Computed values

The H_{i}-Y_{Hf} complex in polar orthorhombic hafnium dioxide (#29) (defect charge -2, C1 point symmetry) was studied in HSE06 at r2SCAN's lattice, where its average distance between the defect H and its 2 neighbouring Hf atoms in a supercell of 96 lattice sites sampled at a single k-point equals 2.024 Å.